Simulation summary

DFT-r2SCAN predicts that Mg₈Ir₂Pd [Immm] has a wavelength (dip in reflectance) of 430 nm and a reflectance (dip in reflectance) of 49 %. r2SCAN+rVV10 gives AgTe₂Se [I4/mmm] a permittivity at 633 nm (ε1) of -18 and a permittivity at 633 nm (ε2) of 5.3.